r2SCAN meta-GGA predicts that CaZn2P2 in P-3m1 (at 600 K) has a frequency below which heat is carried (50%) of 64 cm-1 and a frequency below which heat is carried (90%) of 122 cm-1.
r2SCAN meta-GGA predicts that La6 O12 U1 in #148 (at 300 K) has a lattice thermal conductivity (a) of 4.2 W/(m K), a lattice thermal conductivity (b) of 4.2 W/(m K) and a lattice thermal conductivity (c) of 5.0 W/(m K).